According to r²SCAN, the (110) surface plane of fluorite-type PtSn₂ (11.4 Å thick film) has a ⟨d_NN⟩ of 2.738 Å, a slab thickness between the outermost nuclei of 9.320 Å and a smallest interatomic separation of 2.640 Å.
According to HSE06+D3(BJ), Nb substituting for Zr (next to 4 S and 2 Se) in ZrSSe in Pm (1 in 8) (remark: doubtful) has a total spin moment per cell of 1 μ_B and a maximum site-projected spin moment of 0.497 μ_B.
According to LDA, the (010) surface plane of monoclinic InAl₃P₃As in #8 (4.0 Å thick film) has a valence band maximum below the vacuum level of 5.98 eV.
At the LDA level, Cl substituting for Se (site 2 of 3) in ZrPt2S3Se3 in P3m1 (1 in 12) (remark: doubtful: it includes the strain energy of another functional's geometry) shows a substitution energy E_sub of 0.43 eV.
At the HISS level, a film, in (10-11) orientation, of Ta₅Nb₂Ni₆ (roughly 8 angstroms thick, using the ordered phase's crystallographic axes) shows a calculated VBM–CBM gap of 0.00 eV.
According to r²SCAN, the neutral V_Si defect (site 3 of 3) in trigonal CoSi₄ in #152 (periodic cell with 30 atoms) has an average outward displacement of the defect's nearest neighbors of -0.025 Å and a largest displacement magnitude among host-lattice atoms of 0.262 Å.
At the GGA-PBEsol level, tetragonal Sr₃CaZr₄O₁₂ in #111 shows a formation enthalpy of -3.37 eV/atom.
According to r²SCAN, cubic Pd₁₅AuNi₈Zn₈ in #216 has a D(E) averaged from about 0.4 eV below to about 0.4 eV above E_F of 0.663 states/eV per atom, a spin polarization near E_F of -63.53 % and a maximum site-projected spin moment of 0.833 μ_B.
According to PET-OMat-S (machine-learned potential), orthorhombic RhCu₅Al₆ in #65 (remark: without LO-TO splitting) has a highest phonon wavenumber at q = 0 (without LO–TO splitting) of 350 cm^-1.
According to GGA-PBEsol, tetragonal AuCu₈ in #139 has a bulk modulus B_0 of 170 GPa.
According to TM, the (100) surface plane of monoclinic PdAu₆In₂ in #12 (8.9 Å thick film) has a calculated VBM–CBM gap of 0.00 eV.
At the BEEF-vdW level, tetragonal PuTe₂ in #129 shows a magnetization M of 1.72 μ_B/atom.
According to r²SCAN, a film, in (100) orientation, of Ta₂WTiC₄ (around 9 angstroms thick, outermost titanium swapped out for hafnium) has a work function φ of 3.40 eV.
According to GGA-PBEsol, Co substituting for Fe (site 2 of 2) in Fe2TlSnO6 in R3 (1 in 8) (remark: doubtful) has a substitution energy E_sub of 0.86 eV.
According to LDA (VWN), the Fe_Pt defect (next to 12 Pt) in cubic CrPt₇ in #225 (doped with 14.3% iron) has a D(E) averaged from about 0.4 eV below to about 0.4 eV above E_F of 1.084 states/eV per atom, a spin polarization near E_F of 6.63 %, a total spin moment per cell of 7.001 μ_B and a maximum site-projected spin moment of 3.247 μ_B.
According to rMS-RPBEl, the neutral V_W defect (next to 4 Ta and 4 W) in trigonal Ta₂Nb₂W₇Mo in #156 (36-atom supercell, elemental reference states) (remark: doubtful: it includes the strain energy of another functional's geometry) has a formation enthalpy of 4.22 eV.